Computed values

Calculations on H₃O⁺-assisted hydrolytic cleavage of the Ge–O linkage of Ge(OH)₃-OSiH₃ (a molecular model of SiGe oxide) in water (no additional explicit waters, 1 M etchant, associative pathway) with r2SCAN-D4/SMD//B3LYP-D4 (remark: this method missed its lab check; with so few waters the barrier may be far off) yield a Gibbs free energy barrier at 25 °C (largest rise from the reactants or any preceding minimum) of 58.6 kJ/mol and a log10 of the reaction rate per bond in 1/s from the Eyring equation at 25 °C with 1 M etchant of 2.5.
With LC-ωPBE-D3(BJ)/SMD//B3LYP-D4, we obtain for the aqueous cleavage of the Ge-Si bond of GeH(OH)2-SiH3 (a cluster model of SiGe) by OH⁻ with N(CH3)4⁺ (3 further explicit waters, etchant at 1 mol/L, its parts already together, associative path) (remark: this method missed its lab check; ωB97M-V's barriers for Ge and SiGe are far above those from measured etch rates) a Gibbs free energy barrier at 25 °C (largest rise from the reactants or any preceding minimum) of 87.9 kJ/mol and a per-bond log10 TST rate (rate in s⁻¹) for 1 M preassociated etchant at T = 25 °C of -2.6.
With r2SCAN-D4/SMD//B3LYP-D4, we obtain for Si-H cleavage, SiH(GeH₃)₂-H cluster for SiGe, F⁻ with NH₄⁺, aqueous (3 extra explicit H2O, [preassociated etchant] = 1 M, associative mechanism) (remark: this method missed its lab check) a G_rel of the reactant complex (RC) at 25 °C, with the infinitely separated reactants set to zero of 28.1 kJ/mol, a ΔG‡(TS1) vs. separated reactants (Si–F formation, 25 °C) of 70.0 kJ/mol, a Gibbs free energy of the intermediate (adduct) relative to the separated reactants at 25 °C of 53.0 kJ/mol, a Gibbs free energy of TS2 (Si–H bond cleavage with H transfer) relative to the separated reactants at 25 °C of 87.0 kJ/mol and a G_rel of the product complex (25 °C, reference: infinitely separated reactants) of -4.8 kJ/mol.
With HSE06 ΔSCF on r2SCAN+rVV10 geometries, we obtain for an Al atom (bonded to 3 Cl, and to O of the surface) of intact adsorbed AlCl3 on Si₀.₅Ge₀.₅(100) passivated with OH on the Si end and H on the Ge end of every dimer, switching sides from one dimer to the next in the row (adsorbed at an areal density of 0.82/nm²) (remark: not checked against measurements; one random arrangement of the alloy) an E_B(Al 2p3/2) − E_B(Al 2p3/2 of Al bonded to 3 Cl in gas-phase AlCl₃) of -2.74 eV.
With r2SCAN, we obtain for an O atom (bonded to 2 In and 1 Ga; 3.94 Å from the defect) at interstitial H (charge -1; as H on metal; nearest metals In at 1.9 Å, In at 2.0 Å, Ga at 3.2 Å, Ga at 3.2 Å and In at 3.5 Å) in In-Ga-O in the amorphous phase (In:Ga at. ratio 1:2) (remark: not checked against measurements; a learned potential made the glass; usually not the lowest form at this charge; includes a lasting rearrangement of the glass; without the cell's charged background, about 0.2 eV higher per unit of positive charge; with the core hole its sign may differ) an initial-state oxygen 1s core-electron binding energy minus its mean value in the film without defects of -0.08 eV and an O 1s binding energy shift in the initial-state approximation, relative to the same atom without the defect of 0.01 eV.
Calculations on the adsorbed product of the step OH* + H2O2 → OOH* + H2O on hydroxylated rutile SnO2(110), with 4.7 terminal OH and 4.7 bridging OH per nm² (coverage 0.78 per nm²) with r2SCAN on r2SCAN+rVV10 geometries (remark: the product may have lower forms) yield an adsorption-induced vacuum level shift ΔE_vac (relative to the surface without adsorbate) of 0.16 eV.
With HSE06 on r2SCAN geometries, we obtain for Ni_i at the Ga core of the Lomer edge dislocation in GaAs (gallium monoarsenide) [F4̄3m] (Burgers vector 1/2⟨110⟩, line along ⟨110⟩, glide plane (001), core structure: 5/7 ring, one defect per 16.0 Å of line) (remark: the same calculation in r2SCAN missed its lab check in Si; may be much too strong, as the cell's other dislocations add to the shear; includes the potential of a charged line, which depends on the cell; the crystal between the cell's cores is strongly sheared) a dislocation binding energy for a Fermi level 0.28 eV above the valence band maximum, positive if attractive of 0.70 eV and a dislocation binding energy for a Fermi level 0.69 eV above the valence band maximum, positive if attractive of 0.61 eV.
With r2SCAN+rVV10, we obtain for an adsorbed W monomer on S-modified Cu(111) (¼ ML S) (remark: the added element's arrangement is assumed) a saddle-point height over the outermost atom of the clean surface, lowest-energy hopping path of 0.17 Å.
Calculations on a Nb dopant on a Zr site next to a Sr dopant on a Zr site (NbZr–SrZr) in baddeleyite (zirconium oxide) (charge -2, spin 1/2, about C1 symmetry, nucleus: Zr with 7 O at 1.99 to 2.31 Å, 3.92 Å from the atom with the most spin) with r2SCAN on HSE06 geometries (remark: not checked against measurements) yield a ⁹¹Zr quadrupole coupling constant C_Q of -34.9 MHz.
Calculations on an O atom (in C11H19O2; bonded to C, and to Cu of the surface; one of 2 alike) of reacted 2,2,6,6-tetramethyl-3,5-heptanedione (enol) (split into C11H19O2 (on Cu) and H (on O)) on bare Cu2O(111) (coverage 0.81 per nm²) with r2SCAN ΔSCF on r2SCAN+rVV10 geometries (remark: its lab check passed, but had no case like this; another termination may be more stable; the surface is metastable, as it has a lower form; includes a rearrangement of the slab; other products may be lower; less sure, as electrons probably drifted into a level that the hole pulls down) yield an O 1s core-level binding energy (CLBE, from the surface's pre-adsorption vacuum level, aligned to one measured peak) of 536.81 eV, an O 1s relative binding energy (substrate line set to zero) of 1.08 eV and an O 1s final-state shift vs. the substrate line of 1.04 eV.
Calculations on an In atom (with a share of the trapped electrons; neighbours O at 2.09, 2.13, 2.16 and 2.33 Å; nearest metal In at 3.02 Å; 4.16 Å from the defect) at interstitial H (charge -1; as a hydroxyl; nearest metals Ga at 2.3 Å, In at 2.6 Å, In at 2.7 Å, Ga at 2.7 Å and Ga at 2.7 Å) in In-Ga-O in the amorphous phase (In:Ga at. ratio 1:1) with HSE06 ΔSCF on r2SCAN geometries (remark: not checked against measurements; a learned potential made the glass; metals trap two of the electrons, and in HSE06 such forms are almost never as stable as charge +1; includes a lasting rearrangement of the glass; without the cell's charged background, about 0.2 eV higher per unit of positive charge) yield an In 3d binding energy relative to the average for indium in the defect-free film of -0.52 eV.
With r2SCAN on r2SCAN+rVV10 geometries, we obtain for the reaction Na-O + H2 → Na-H + H-O of one molecule with one Na-O bond in Na₂Si₂O₅ glass (2-bond average, typical sites) (remark: barely checked against measurements; a learned potential made the glass; probably about 0.2 eV too low, to judge by coupled cluster on molecules; the search is unsure in glasses with a metal; many such bonds gave no path; at some sites the attacked bond doesn't fully break; at some sites it includes a lasting rearrangement of the glass) a TS energy (relative to the isolated molecule and bare glass) of 1.80 eV.
Calculations on an ordered monolayer of the carboxylic acid C19H38O2 (R-COOH → RCOO* + H*, R = octadecyl, H* on a surface anion) on bare rutile GeO2(110) with rev-vdW-DF2 (remark: this kind of calculation missed its lab check; sensitive to the slab's thickness) yield a grafting density giving the lowest per-molecule energy (of 2.8, 3.74 and 4.2) of 3.74 molecules/nm².
With optB88-vdW//rev-vdW-DF2, we obtain for SiH₃SiH₂SiH₂ adsorbed on Ni/Si-terminated NiSi(111) precovered with 0.6 iPr-dad per nm² (1.54 nm² cell, iPr-dad: 1,4-diisopropyl-1,4-diazabutadiene) (remark: the same calculation in rev-vdW-DF2 missed its lab check on clean surfaces; the clean surface's cell may differ in width) a change in E_ads with respect to the pristine surface (positive = less strongly bound) of -0.13 eV.
With r2SCAN, we obtain for the recoil ejection of H from the surface of Si(111):H (one H per top Si atom) plus 10.4 nm⁻² of extra H (H knocked outward at 0° to the surface normal, no atom higher, 1 H-Si bond to the substrate, 1.15 nm² supercell at 0 K) a bond length d_H–Si to the substrate before the impulse of 1.49 Å and a q_Bader of the kicked H (before the kick) of -0.62 e.
With r2SCAN, we obtain for vanadium diffusing interstitially in sinoite (disilicon dinitride oxide) (path: the lowest for long-range travel along one line, charge +2) (remark: a rival form or path lies close; the supercell may bias an open shell's anisotropy; not checked against measurements) a strain derivative of the migration barrier for biaxial strain in the (001) plane (tensile positive) of -113 meV/% and a strain coefficient of the migration energy under uniaxial tension along [100] of 11 meV/%.
Calculations on Mo(C₆H₆)(CO)₃ on the (110) surface of molybdenum precovered with 9.1 CO species per nm² (slab area 1.75 × 10⁻¹⁴ cm² per cell) with r2SCAN+rVV10//rev-vdW-DF2 (remark: the same calculation in rev-vdW-DF2 missed its lab check on clean surfaces) yield an adsorption energy E_ads (negative = bound) of -5.34 eV.
Calculations on TS1 for Si–O cleavage by H₃PO₄ in the SiO₂ cluster model SiF₃-OSi(OH)₃ in aqueous solution (2 further explicit waters, etchant at 1 mol/L, associative path; at this point: Si-O forms) with B3LYP-D4/C-PCM yield a silicon–oxygen separation along the bond to the leaving group of 1.607 Å, a magnitude of the unstable-mode frequency of 155 cm^-1, a Si···O distance for the bond being formed of 2.263 Å and an attack angle relative to the bond to the leaving group of 82 °.
Calculations on an O atom (in C4H10AlO; bonded to C and Al; accepting an H bond from O) of the adsorbed product of the step O-H* + AlMe2(OiPr) → O-AlMe(OiPr)* + CH4 on α-Al₂O₃ (0001) (hydroxylated, bridging OH: 15.3 nm⁻²) (adsorbed at an areal density of 0.73/nm²) with r2SCAN ΔSCF on r2SCAN+rVV10 geometries (remark: its lab check passed, but had no case like this; the product may have lower forms) yield an O 1s relative binding energy (substrate line set to zero) of 0.39 eV, an initial-state component of the O 1s binding energy shift with respect to the substrate line of 0.06 eV and an O 1s final-state shift vs. the substrate line of 0.33 eV.
Calculations on a single Mn atom adsorbed on Ir(111) (unreacted adsorbed state) with PBEsol (remark: the same calculation in r2SCAN+rVV10 missed its lab check) yield a binding energy relative to the free atom (positive = bound) of 4.20 eV.
With TASK, we obtain for the arsenic vacancy with added fluorine near the interface of pseudomorphic In₀.₅Ga₀.₅As on InP(001) (In₀.₅Ga₀.₅As side of interface 1, d = 0.8 Å) (remark: one site in one model; shallow levels aren't counted; its depth differs with its charge) a stable charge state at the VBM of In₀.₅Ga₀.₅As of 2 e and a lowest-energy charge state with the Fermi level at the In₀.₅Ga₀.₅As CBM of 0.00 e.
With rev-vdW-DF2, we obtain for the band of the torsion of OH bonded to Si (mixed with the motion of the slab's own bonds; skeletal bend at Si bonded to four O; one mode per cell) at the reacting site after the step O-H* + SiMe3(NEt2) → O-SiMe2(NEt2)* + CH4 on amorphous SiO2 with 4.1 OH per nm² (1.5 nm² cell) (remark: such values missed their lab check in r2SCAN+rVV10; one small patch, and a learned potential made the glass; the product may have lower forms; less sure, as it couples to atoms that were held) an ω_harm of 780 cm^-1.
With r2SCAN, we obtain for an O atom (bonded to 2 In and 1 Zn; 3.21 Å from the defect) at interstitial H (charge -1; as H on metal; nearest metals Zn at 1.7 Å, Ga at 2.0 Å, Zn at 2.0 Å, Ga at 3.1 Å and Zn at 3.2 Å) in amorphous InGaZnO_x (In/Ga/Zn molar ratio 2/1/2) (remark: not checked against measurements; a learned potential made the glass; usually not the lowest form at this charge; without the cell's charged background, about 0.2 eV higher per unit of positive charge; with the core hole its sign may differ) an initial-state oxygen 1s core-electron binding energy minus its mean value in the film without defects of -0.48 eV and an O 1s binding energy shift in the initial-state approximation, relative to the same atom without the defect of 0.26 eV.
With HSE06 on r2SCAN geometries, we obtain for an O atom (bonded to 2 In, 1 Ga and 1 Zn; 3.08 Å from the defect) at an O vacancy (charge +2; the missing O was bonded to 2 In, 1 Ga and 1 Zn; nearest metals In at 2.3 Å, In at 2.3 Å, Ga at 2.3 Å, Zn at 2.4 Å and Ga at 3.6 Å) in amorphous InGaZnO_x (In/Ga/Zn molar ratio 3/2/1) (remark: such values missed their lab check; a learned potential made the glass; includes a lasting rearrangement of the glass) a C_Q(¹⁷O) of -3.19 MHz.
Calculations on Sc diffusing by the vacancy mechanism in Ru₂Al₃ [I4/mmm] (on the Al sublattice, in a pair with one Al vacancy) with r2SCAN (remark: not checked against measurements) yield a solute–vacancy binding energy (positive = attractive) of 0.10 eV.
Calculations on Al(C₂H₅)₃ adsorbed on the CH₃O-precovered Al-terminated Al₃Ta(110) surface (8.6 CH₃O/nm²) (slab area 1.4 × 10⁻¹⁴ cm² per cell) with optB88-vdW//rev-vdW-DF2 (remark: the same calculation in rev-vdW-DF2 missed its lab check on clean surfaces; an adsorbed state may be short-lived; it may split as it lands; the layer has a lower arrangement that the search missed; it binds differently on the clean surface) yield a change in E_ads with respect to the pristine surface (positive = less strongly bound) of 0.53 eV.
With r2SCAN, we obtain for a Lu dopant on a Hf site next to an O vacancy (LuHf–VO) in baddeleyite-type hafnium dioxide (q = +1, 3-fold coordinated O site, host O–Hf bond lengths 2.04–2.14 Å) (remark: such values missed their lab check, which had only other elements; the frozen core may make Hf's shifts 10 to 20% too large) an initial-state Hf 4f core-level binding energy shift relative to the pristine crystal for an atom 2.8 Å from the defect center of 0.22 eV, an initial-state Hf 4f core-level binding energy shift relative to the pristine crystal for an atom 3.2 Å from the defect center of 0.40 eV, an initial-state Hf 4f core-level binding energy shift relative to the pristine crystal for an atom 4.4 Å from the defect center of 0.06 eV and an initial-state Hf 4f core-level binding energy shift relative to the pristine crystal for an atom 5.3 Å from the defect center of 0.45 eV.
With r2SCAN, we obtain for a Ba dopant on a B site (BaB) in Al₇BN₈ [Cm] (chemically ordered alloy) a number of unpaired electrons (q = +2) of 1, a number of unpaired electrons (q = +1) of 0.0, a number of unpaired electrons (q = 0) of 1 and a number of unpaired electrons (q = -1) of 0.0.
With r2SCAN-D4/SMD//B3LYP-D4 with no outer waters, we obtain for Hf(OH)₄(H₂O)₂ + C₇H₅NO₄ = Hf(C₇H₃NO₄)(OH)₂(H₂O)₂ + 2 H₂O (aqueous) (ligand, in any protonation state: dipicolinate) (remark: not checked against measurements, and ωB97M-V/SMD's mean absolute error on binding constants is 9.3 log units) a log K at 25 °C of 18.4.
Calculations on the gas-phase oxygen transfer Ir(C2H4)(acac) + N2O → IrO(C2H4)(acac) + N2 (acac: acetylacetonate) with ωB97X-D3(BJ) yield an atomic charge of Ir in the first reactant from Hirshfeld population analysis of 0.18 e, a R_N–O (reacting bond in reactant 2) of 1.18 Å, a second-reactant Mayer bond order for the N–O bond that undergoes reaction of 1.74 and a reaction-site N charge in the second reactant from Hirshfeld population analysis of 0.22 e.
Calculations on substitutional F at the O site in a-InGaZnO with In:Ga:Zn = 2:1:3 with HISS (remark: a learned potential made the glass; not checked against measurements; some of the neutral vacancies are shallow in r2SCAN, and may ionise in a larger cell) yield a standard deviation over sites of the Fermi level, counted upwards from the conduction band minimum, at which the ion takes two electrons and parts into a neutral O vacancy and a distant ion (charge +1) of 0.31 eV.
Calculations on MoF₆ on hydroxylated β-Ga₂O₃(010) (5.8 terminal and 5.8 bridging OH per nm²) (intact molecule, surface coverage 0.73 nm^-2) with r2SCAN+rVV10 (remark: at best metastable, as a reacted form is lower in r2SCAN+rVV10; a bond of the surface opens) yield a Bader charge on the adsorbate (net, positive for electron loss) of -0.62 e and an E_vac(after adsorption) − E_vac(before adsorption) of 0.23 eV.